Crystal, Symmetry, System, Functional, Remark, Specific surface energy [J m⁻²], experimental value
(11-20) AlVC2 surface, P3m1, film thickness 5.1 Å, DFT (PBE), -, 1.8, -
(010) Sr2PbO4-type Cd2SnO4 surface, -, film thickness 5.1 Å, PBE+D3, doubtful: it includes the strain energy of another functional's geometry, 1.1, -
(11-20) Ga5As4Sb surface, R3m, film thickness 4.1 Å, MACE-MPA-0 (machine-learned potential), -, 0.5, -
(100) LuNi2B2C surface, I4/mmm, film thickness 3.4 Å, DFT (r2SCAN), doubtful: it includes the strain energy of another functional's geometry, 2.4, -
(11-20) Cd2Zn3S4Se surface, R3m, film thickness 8.0 Å, DFT (PBE), -, 0.3, -
Ta2Nb2CN3, P3m1, "(11-20) surface, 6.0 Å film", DFT (r2SCAN), doubtful: it includes the strain energy of another functional's geometry, 3.0, -
(100) Cd2ZnTe3 surface, I-4m2, film thickness 6.8 Å, PET-MAD-S 1.6 (machine-learned potential), -, 0.3, -
(100) MgZr2TiBi2 surface, Immm, film thickness 4.2 Å, PET-MAD-S 1.6 (machine-learned potential), -, 1.1, -
(001) B20 RuSi surface, -, film thickness 11.7 Å, SCAN, doubtful: it includes the strain energy of another functional's geometry, 2.3, -
B4N3P, Cm, "(010) surface, 5.2 Å film", DFT (PBEsol), -, 1.0, -
(001) MgHf2O5 surface, Cmcm, film thickness 5.2 Å, DFT (PBEsol), -, 1.9, -
fcc Ca, Fm-3m, "(110) surface, 9.8 Å film", PET-OMat-S (machine-learned potential), -, 0.5, -
(100) Mo2CoS4 surface, C2/m, film thickness 16.9 Å, PET-OMAD-S (machine-learned potential), -, 2.7, -
(100) VCo3 surface, I4/mmm, film thickness 6.9 Å, PET-OMat-S (machine-learned potential), -, 2.9, -
stishovite (SiO2), P4_2/mnm, "(100) slab, film thickness 18.9 Å", LAK, doubtful: it includes the strain energy of another functional's geometry, 1.3, SiO2 (amorphous): mean surface energy = 0.26 J/m² (siloxane (Si-O-Si) surface)
(100) WMoSi4 surface, C2/m, film thickness 12.2 Å, DFT (PBE), -, 2.3, -
(100) LiAg3Cl4 surface, C2/m, film thickness 19.1 Å, PET-MAD-S 1.6 (machine-learned potential), -, 0.4, -
(10-10) TiMoN2 surface, P-3m1, film thickness 9.9 Å, PET-OMAD-S (machine-learned potential), -, 1.8, -
geikielite (MgTiO3), R-3, "(0001) slab, film thickness 9.2 Å", PBE+U, doubtful: it includes the strain energy of another functional's geometry, 1.1, -
(001) MnP-type NiSi surface, Pnma, film thickness 5.6 Å, DFT (PBEsol), -, 2.2, -
Ga2AlPAs2, Imm2, "(010) surface, 11.9 Å film", DFT (PBEsol), -, 0.7, -
orthorhombic OsB2, Pmmn, "(100) surface, 4.3 Å film", PET-MAD-S 1.6 (machine-learned potential), -, 2.8, -
In4GaSb5, R3m, "(11-20) surface, 4.6 Å film", MACE-MPA-0 (machine-learned potential), -, 0.3, -
(110) chalcopyrite AgGaS2 surface, I-42d, film thickness 8.0 Å, DFT (PBEsol), -, 0.4, -